First-principles data

With r2SCAN, we obtain for O vacancy in the vicinity of the a-Al2O3/a-ZrO2 interface (z = 3.0 Å into a-Al2O3 (z = 0 at interface 1), bonding neighbors: 3 Al) (remark: one site in one model; a metastable level in HSE06; the glass itself may hold the carrier; the same calculation in HSE06 missed its lab check) a defect level (+1/0) above E_V of a-ZrO2 of 3.21 eV.